Crystal, Symmetry, Case, Method, Magnetic moment [μB per atom]
Co4 Ni4 Pt1, "I4/mmm, no. 139", +2.4% uniaxial strain along [100], r²SCAN, 1.19